Simulation summary

orthorhombic cesium silver chromium telluride Cs2AgCrTe4 [Fddd, #70], (012) surface / r2SCAN+rVV10 (remark: perhaps lowered by a distortion) / surface energy σ 0.2 J/m2
LaIr2InN [Cmcm], (001) surface / r2SCAN (remark: perhaps lowered by a distortion) / surface energy σ 1.1 J/m2
orthorhombic BCo2O5Sc [Pbam, #55], (201) surface / r2SCAN / surface energy σ 1.0 J/m2
Ca4CuAsS3 [P63/mmc], (11-28) surface / r2SCAN / surface energy σ 1.0 J/m2
trigonal strontium lutetium gallium sulfide SrLuGa3S7 [P31c, #159], (11-20) surface / r2SCAN+rVV10 / surface energy σ 0.6 J/m2
monoclinic Al2CS [Pm, #6], (100) surface / r2SCAN / surface energy σ 1.0 J/m2
orthorhombic silicon ditelluride [Fdd2, #43], (131) surface / r2SCAN+rVV10 (remark: perhaps lowered by a distortion) / surface energy σ 0.4 J/m2
NaCoTiO4 [P21/m], (20-1) surface, no spin / r2SCAN / surface energy σ 1.2 J/m2
tetragonal TiW4 intermetallic [I4/mmm, #139], (105) surface / r2SCAN / surface energy σ 3.2 J/m2
monoclinic AsDy5S5 [C2/m, #12], (010) surface / r2SCAN / surface energy σ 0.6 J/m2
monoclinic Ag3Hg2Mg2Na2S14Tl5 [P21, #4], (101) surface / r2SCAN / surface energy σ 0.3 J/m2
triclinic copper phosphide CuP15 [P-1, #2], (010) surface / r2SCAN / surface energy σ 0.1 J/m2